First-principles data

1. ZnCd₂O₃ in Cmc2₁, no. 36: a search for surface states (r²SCAN) (remark: may differ on a face or cut of like energy) surface band gap (semilocal DFT) 0.15 eV
2. Ir₄Ge in Cmmm, no. 65: r²SCAN calculated energy band gap 0.00 eV
3. Ta₃YN₆ in P2₁/m, no. 11: r²SCAN G 121 GPa, Young's modulus 310 GPa
4. Sn₄In₈Cd₃FeAs₁₆ in I-4m2, no. 119: a learned potential, harmonic, on a structure that the potential relaxed and DFT didn't lowest zone-center optical phonon frequency (MLIP, imaginary shown as negative) 44 cm-1, highest zone-centre mode wavenumber from an ML force field neglecting LO/TO splitting 250 cm-1, lowest phonon frequency at cell-doubling wavevectors from a machine-learning potential (negative if imaginary) 32 cm-1, wavenumber of the largest imaginary mode from a machine-learned force field (written as negative, 0 if absent) 0 cm-1, upper limit of the phonon spectrum predicted by an ML potential 253 cm-1, average vibrational frequency calculated with a machine-learned force field 151 cm-1
5. LaNi2ZnAl4 in Immm, interstitial I: r²SCAN (remark: with one Al atom pushed out of its site) V(host + one I atom) − V(host) 38.6 Å³
6. Bi₃LaTe₆ in P2₁/m, no. 11: HSE E_form -0.64 eV per atom
7. ZnMn₂N in Cmcm, no. 63: r²SCAN volume 11.7 Å3/atom
8. Zn₂Pd₈P in C2/m, no. 12: r²SCAN E_form -0.41 eV per atom
9. PrMnO4 in P21/c: r²SCAN+rVV10 (remark: 4f moments left out; the magnetic order is undecided) net spin moment 0.33 μB per atom
10. Ca₇Ba₆ in C2/m, no. 12: r²SCAN (remark: the magnetic order is undecided) largest atomic magnetic moment 0.02 Bohr magnetons, net magnetization 0.01 T, absolute spin polarisation at the Fermi level 4 %
11. cubic Ag2O in Pn-3m: r²SCAN E_form -0.15 eV per atom [lab value: formation enthalpy = -31 kJ/mol (cubic, 298 K)]
12. KS₂O₃ in Cc, no. 9: G0W0 with the Bethe-Salpeter equation (from r²SCAN) calculated optical gap E_opt from G_0W_0 plus the Bethe-Salpeter equation 4.27 eV, G0W0-BSE energy of the first direct exciton 4.30 eV, calculated exciton binding energy included in the optical gap 2.28 eV